orthorhombic NaLiS3 (Cmc2_1) by DFT (PBEsol) -> mean distance from Li to its 8 nearest neighbours 2.844 Å